Computed values

crystal  symmetry  system  functional  remark  result
rhombohedral AlIn$_{4}$N$_{3}$P$_{2}$ (11$\bar{2}$0) surface  R3m, no. 160  5.5 Å film  r²SCAN  -  mean distance to the nearest neighbour 2.152 Å; distance between the film's outermost nuclei 4.825 Å; shortest distance between two atoms 1.807 Å
tetragonal Al$_{2}$CuAsSe$_{2}$ (100) surface  I$\bar{4}$m2, no. 119  3.9 Å film  PBEsol+D3(BJ)  doubtful: it includes the strain energy of another functional's geometry  surface energy 0.8 J/m²